Formula  Space group  Case  expt.  Functional  Work function [eV]
PtPd5Si3 (010) surface  Amm2  16.7 Å slab  -  DFT-r2SCAN  4.7
Mn2NiAuSb2  R3m  (11-20) surface, 4.3 Å film  -  DFT-PBEsol  4.5
WMoN (110) surface  I41md  6.0 Å slab  -  WC  4.3
WMo2 (001) surface  Cmcm  11.1 Å slab  -  DFT-r2SCAN  4.6
Zr2Au (100) surface  I4/mmm  8.3 Å slab  -  r2SCAN+rVV10  3.5
FeMoAs2 (100) surface  Pmn21  6.7 Å slab  -  DFT-PBE  4.5
IrNiGe2 (100) surface  Pmn21  5.4 Å slab  -  PW91  4.5
niobium (001) surface  -  19.6 Å slab  work function = 4.02 eV (bcc, single crystal, (001) face)  DFT-PBEsol  3.7
vanadium dioxide(R)  -  (100)-oriented surface, 4.6 Å slab  VO2 (P21/c): work function = 4.81 eV  DFT-PBE  5.5
θ-TaN  P-6m2  (11-20) surface, 10.2 Å film  TaN (phase not stated): work function = 4.3 eV (film, approximate, gate metal)  DFT-PBEsol  4.5
ThTl3 (111) surface  Pm-3m  11.0 Å slab  -  r2SCAN+SOC  3.8
Zr3Ru3VSi2  P-62m  (10-10) surface, 22.9 Å film  -  DFT-PBE  3.5